{"compound": "Sr3Al2Hf3O12", "space_group": "R3", "system": "neutral O vacancy (site 1 of 4), 40-atom cell, from the pure elements", "method": "HSE06", "remark": "doubtful: it includes the strain energy of another functional's geometry", "defect formation energy [eV]": 6.42}
{"compound": "Co3Ni5", "space_group": "Pmm2", "system": "neutral Ni vacancy (site 2 of 5), 32-atom cell, Co-rich", "method": "r2SCAN", "defect formation energy [eV]": 1.46}
{"compound": "AgGaSc2", "space_group": "P4/mmm", "system": "neutral V_Ga, 32-site supercell, all Δμ = 0 relative to the elemental phases", "method": "PBEsol", "defect formation energy [eV]": 2.03}
{"compound": "Al2MnTi", "space_group": "P4/mmm", "system": "neutral C_i, 32-site supercell, all Δμ = 0 relative to the elemental phases", "method": "r2SCAN", "defect formation energy [eV]": -0.79}
{"compound": "CsF6KSe", "space_group": "P312", "system": "neutral Li_i, 27-site supercell, all Δμ = 0 relative to the elemental phases", "method": "LDA", "remark": "doubtful: it includes the strain energy of another functional's geometry", "defect formation energy [eV]": 0.70}
{"compound": "Pt4S3Se5", "system": "neutral V_S (site 2 of 3) in a sheet, 36-site supercell, all Δμ = 0 relative to the elemental phases", "method": "PBEsol", "defect formation energy [eV]": 2.16}
{"compound": "LaLuO2", "space_group": "R-3m", "system": "neutral H_i, 28-site supercell, all Δμ = 0 relative to the elemental phases", "method": "r2SCAN", "defect formation energy [eV]": 0.02}
{"compound": "Cd8SeTe7", "space_group": "R3m", "system": "neutral Te vacancy (site 7 of 7), 48-atom cell, from the pure elements", "method": "r2SCAN", "defect formation energy [eV]": 2.86}
{"compound": "La3N2S", "space_group": "P-3m1", "system": "neutral C_i, 24-site supercell, all Δμ = 0 relative to the elemental phases", "method": "r2SCAN+SOC", "defect formation energy [eV]": 0.84}
{"compound": "As4In7N2P", "space_group": "Imm2", "system": "neutral P_In (site 5 of 7), 28-site supercell, all Δμ = 0 relative to the elemental phases", "method": "r2SCAN+D3(BJ)-ATM", "defect formation energy [eV]": 0.80}
{"compound": "CoPdNi14", "space_group": "Amm2", "system": "neutral Ni vacancy (site 4 of 7), 48-atom cell, from the pure elements", "method": "PET-OMat-S (machine-learned potential)", "defect formation energy [eV]": 1.34}
{"compound": "AsNb3P5Ta3", "space_group": "Cm", "system": "neutral P_Ta (site 1 of 3), 36-site supercell, all Δμ = 0 relative to the elemental phases", "method": "HSE06", "remark": "doubtful: it includes the strain energy of another functional's geometry", "defect formation energy [eV]": 4.72}
{"compound": "N6TaTi5", "space_group": "C2/m", "system": "neutral He_i, 36-site supercell, all Δμ = 0 relative to the elemental phases", "method": "HSE06", "remark": "doubtful: it includes the strain energy of another functional's geometry", "defect formation energy [eV]": 4.99}
{"compound": "CaGaLaSi", "space_group": "Amm2", "system": "neutral V_Ca, 28-site supercell, all Δμ = 0 relative to the elemental phases", "method": "PBEsol", "defect formation energy [eV]": 2.68}
{"compound": "cuprous telluride", "space_group": "C2/m", "system": "neutral Te_i, 24-atom supercell, Cu-rich conditions", "method": "rVV10", "defect formation energy [eV]": 1.83}
{"compound": "Ga4Al2PAs5", "space_group": "P1", "system": "neutral Al interstitial, 24-atom cell, from the pure elements", "method": "PBEsol+D3(BJ)", "remark": "doubtful: it includes the strain energy of another functional's geometry", "defect formation energy [eV]": 2.25}
{"compound": "Sb2Ti6V", "space_group": "P-62m", "system": "neutral Vac_Sb, 27-site supercell, all Δμ = 0 relative to the elemental phases", "method": "optB86b-vdW", "remark": "doubtful: it includes the strain energy of another functional's geometry", "defect formation energy [eV]": 3.56}
{"compound": "Br6Hg2KNa", "space_group": "R-3", "system": "neutral V_Na, 40-site supercell, all Δμ = 0 relative to the elemental phases", "method": "PBEsol", "defect formation energy [eV]": 4.11}
{"compound": "AlAs2In5Sb4", "space_group": "Pm", "system": "neutral Sb_In (site 3 of 5), 24-site supercell, all Δμ = 0 relative to the elemental phases", "method": "r2SCAN", "remark": "doubtful", "defect formation energy [eV]": 1.78}
{"compound": "Cs2SiH6", "space_group": "P-3m1", "system": "neutral Si vacancy, 54-atom cell, from the pure elements", "method": "HSE06", "remark": "doubtful: it includes the strain energy of another functional's geometry", "defect formation energy [eV]": 2.02}
{"compound": "Cu6HfZr", "space_group": "Pmm2", "system": "neutral V_Cu (site 3 of 4), 32-site supercell, all Δμ = 0 relative to the elemental phases", "method": "PET-OMat-S (machine-learned potential)", "defect formation energy [eV]": 1.02}
{"compound": "Bi2WO6", "space_group": "P42/mnm", "system": "neutral Bi vacancy, 36-atom cell, from the pure elements", "method": "AM05", "remark": "doubtful: it includes the strain energy of another functional's geometry", "defect formation energy [eV]": 4.78}
{"compound": "LiPd2", "space_group": "Fd-3m", "system": "neutral V_Pd, 24-atom supercell, Li-rich conditions", "method": "PBEsol", "remark": "doubtful", "defect formation energy [eV]": 1.25}
{"compound": "Bi5S3SbTe6", "system": "neutral V_S (site 2 of 3) in a sheet, 30-site supercell, all Δμ = 0 relative to the elemental phases", "method": "r2SCAN", "remark": "doubtful: the cells may differ in a second way, such as a distortion that only some of them made, so their differences needn't come from the stated change", "defect formation energy [eV]": 1.43}
{"compound": "Be2LiNaP2", "space_group": "P-3m1", "system": "neutral Na_Li, 54-site supercell, all Δμ = 0 relative to the elemental phases", "method": "PBEsol+D3(BJ)", "remark": "doubtful: it includes the strain energy of another functional's geometry", "defect formation energy [eV]": 0.37}
{"compound": "B4Ir5La2", "space_group": "Fmmm", "system": "neutral V_Ir (site 1 of 3), 33-site supercell, all Δμ = 0 relative to the elemental phases", "method": "PBEsol", "defect formation energy [eV]": 3.68}
{"compound": "Cd4Mg2Se3Te3", "space_group": "Cm", "system": "neutral V_Se (site 2 of 3), 36-site supercell, all Δμ = 0 relative to the elemental phases", "method": "HSE06", "remark": "doubtful: it includes the strain energy of another functional's geometry", "defect formation energy [eV]": 3.60}
{"compound": "MgPt2Si2", "space_group": "C2/m", "system": "neutral Pt_Mg, 30-site supercell, all Δμ = 0 relative to the elemental phases", "method": "PBEsol", "defect formation energy [eV]": 1.39}
{"compound": "Ag3Ga3Mg", "space_group": "R-3", "system": "neutral V_Mg, 28-site supercell, all Δμ = 0 relative to the elemental phases", "method": "HSE06", "remark": "doubtful: it includes the strain energy of another functional's geometry", "defect formation energy [eV]": 0.82}
{"compound": "In2Pd3S2", "space_group": "R-3m", "system": "neutral V_In (6-fold site), 28-site supercell, all Δμ = 0 relative to the elemental phases", "method": "HSE06", "remark": "doubtful: it includes the strain energy of another functional's geometry", "defect formation energy [eV]": 1.53}
{"compound": "OSc4Zr", "space_group": "P-1", "system": "neutral He_i, 36-site supercell, all Δμ = 0 relative to the elemental phases", "method": "PBEsol", "defect formation energy [eV]": 2.03}
{"compound": "BiSc2Sn3", "space_group": "I4_1/amd", "system": "neutral Bi_Sc, 24-site supercell, all Δμ = 0 relative to the elemental phases", "method": "r2SCAN", "defect formation energy [eV]": 2.88}